Ag2SbPS4 (space group Cm) by r2SCAN shifted to the HSE06 gap => calculated offset of the absorption onset above the band gap 0.12 eV, direct optical absorption onset E_onset at 10 μm⁻¹ 2.39 eV, α at 589 nm (direct transitions only) 2.0 per μm, ideal solar conversion efficiency of a 0.5 micron thick PV cell without phonon-assisted absorption 19.8 %
Sc3HfPt4 (space group Pmmm) by r2SCAN => plasma frequency 5.72 eV, root mean square (RMS) electron velocity on the Fermi surface 6.00 ×10⁵ m/s, electrical resistivity times electron MFP 9.65 ×10⁻¹⁶ Ω m², minimum unscreened plasma frequency 4.91 eV, largest principal plasma frequency 6.67 eV, electrical resistivity times electron mean free path (ρ·λ) for transport along the best axis 7.57 ×10⁻¹⁶ Ω m²
Sc4GaS3 (space group I4/mmm) by r2SCAN => real part of the dielectric function at 633 nm 0.15, imaginary dielectric function ε_2(633 nm) 13
Ti2MnPd9 (space group P4/mmm) by r2SCAN => average volume per atom 14.8 Å^3/atom